{"compound": "amorphous Al2O3 with 7.2 OH/nm²", "system": "reaction C2H2N3* + H* → triazole at a full inhibitor layer of 1,2,4-triazole (bound by triazole + OH* → C2H2N3* + H2O; 2.7 per nm²), 1.11 nm² cell", "method": "r²SCAN+rVV10", "remark": "one patch of a glass that a learned potential made; the slab has a lower form", "Bader partial charge on the reacting O atom in the transition-state structure [e]": -1.58, "Bader partial charge on the reacting H atom in the transition-state structure [e]": 0.56}
{"compound": "SiO2(0001) (α-quartz, 9.7 geminal SiOH/nm²)", "system": "etch step (*O)2SiF2 + Cl2(g) → (*O)SiClF2 + *OCl (Cl2 breaking the Si-O back bond), 1.44 nm² cell", "method": "r²SCAN+rVV10", "remark": "charges from the smooth valence density", "q_Bader(reacting O) at the TS [e]": -1.13, "q_Bader(reacting Si) at the TS [e]": 3.19}
{"compound": "amorphous HfO2 with 6.7 OH per nm²", "system": "reaction Ru(tmm)(CO)3 → Ru(tmm)(CO)2* + CO (Ru(tmm)(CO)3 = tricarbonyl(trimethylenemethane)ruthenium) at a full inhibitor layer of (dimethylamino)trimethylsilane (bound by SiMe3(NMe2) + H* → SiC3H9* + C2H7N; 2.5 per nm²), less one molecule per cell,, 1.19 nm² cell", "method": "r²SCAN+rVV10", "remark": "an unconfirmed saddle; one patch of a glass that a learned potential made", "Bader partial charge on the reacting O atom in the transition-state structure [e]": -1.34, "Bader partial charge on the reacting Ru atom in the transition-state structure [e]": 0.89, "Bader partial charge on the reacting C atom in the transition-state structure [e]": 1.08}
{"compound": "a-Si2N2O (NH2: 1.7 nm⁻², OH: 3.4 nm⁻², NH: 3.4 nm⁻²)", "system": "reaction O-H* + PH2(tBu) → O-PH(tBu)* + H2 (PH2(tBu) = (tert-butyl)phosphine), 1.18 nm² cell", "method": "r²SCAN+rVV10", "remark": "one patch of a glass that a learned potential made; the slab has a lower form", "Bader partial charge on the reacting O atom in the transition-state structure [e]": -1.46, "Bader partial charge on the reacting P atom in the transition-state structure [e]": 1.43}
{"compound": "β-Si3N4(0001) with surface group densities of 6.0 nm⁻² (OH) and 6.0 nm⁻² (NH)", "system": "reaction O-H* + HfCp2Cl2 → O-Hf(C5H5)Cl2* + CpH (HfCp2Cl2 = dichlorobis(cyclopentadienyl)hafnium), 1.50 nm² cell", "method": "r²SCAN+rVV10", "remark": "the slab has a lower form", "Bader partial charge on the reacting O atom in the transition-state structure [e]": -1.48, "Bader partial charge on the reacting H atom in the transition-state structure [e]": 0.38, "Bader partial charge on the reacting Hf atom in the transition-state structure [e]": 2.35}